DFT results

monoclinic KAlGeO<sub>4</sub> (#4), neutral missing O atom (VO)
functional: DFT (r2SCAN)
net magnetic moment of the vacancy supercell relative to the pristine supercell: 0.00 μ_B